With hybrid DFT (HSE06), we obtain for a Va_As^× center in hexagonal potassium mercury arsenide KHgAs (P63/mmc) (24-atom cell) (remark: doubtful) a total spin magnetic moment of the cell of 0.500 μB and a largest atomic spin magnetic moment of 0.042 μB.